crystal	system	theory	remark	core-electron binding energy shift ΔCEBE of O 1s from the O mean in the defect-free film [eV]
non-crystalline In-Ga oxide of metal composition In:Ga = 1:5	O atom (of a hydroxyl; neighbours Ga at 1.89 Å (which has 4 O), Ga at 1.90 Å (4 O); H at 1.018 Å; 1.02 Å from the defect) at interstitial H (charge +1; as a hydroxyl; nearest metals Ga at 2.3 Å, Ga at 2.5 Å, Ga at 2.6 Å, Ga at 3.0 Å and Ga at 3.2 Å)	LAK ΔSCF on r²SCAN geometries	a learned potential made the glass; without the cell's charged background, about 0.2 eV higher per unit of positive charge	1.45